Task: estimate the Stillinger-Weber (force field) result for rhombohedral Cd₂Zn₂Se₃Te (space group #160).
Answer: shear modulus (Hill average) 30.94 GPa, Young's modulus (Hill average) 79.52 GPa, elastic constant C11 105.8 GPa, elastic constant C12 41.93 GPa, elastic constant C13 37.48 GPa and elastic constant C33 109.8 GPa

Task: estimate the GGA-PBEsol result for a neutral Zn-on-Cd antisite defect in monoclinic CdHgZn₂S₄ (space group #6) (32 atoms per supercell, pure elements as reference).
Answer: defect formation energy -0.44 eV